S/Cu(110) at a coverage of 5.6 atoms/nm², recoil ejection of S from the surface, kick along the outward normal to the S atom, which has 5 S-Cu bonds to the surface and is outermost, 0.72 nm² cell at 0 K by r²SCAN+rVV10 on r²SCAN geometries (remark: the same calculation in r2SCAN missed its lab check on differences between elements' cohesive energies) => energy cost of removing a neutral sulfur atom with all atomic positions fixed 5.21 eV
initially bare amorphous HfO<sub>2</sub>, then with 0.8 HBr per nm² added, recoil ejection of Br from the surface, kick along the outward normal to the Br atom, which has 1 Br-Hf bond to the surface and is outermost, 1.19 nm² cell at 0 K by HSE06 on r²SCAN geometries (remark: not checked against measurements; a learned potential made the glass) => energy cost of removing a neutral bromine atom with all atomic positions fixed 4.86 eV
bare buckled-dimer Si(100)-p(2×2) + Cl (8.5 nm⁻²), recoil ejection of SiCl2 from the surface, kick along the outward normal to the group SiCl2 as a whole, which has 2 Si-Si bonds to the surface and whose Si lies 3.57 Å below the highest atom, 1.18 nm² cell at 0 K by PBEsol on r²SCAN geometries (remark: the same calculation in r2SCAN missed its lab check on differences between elements' cohesive energies) => frozen-geometry removal energy E<sub>rem</sub> of neutral SiCl<sub>2</sub> 3.58 eV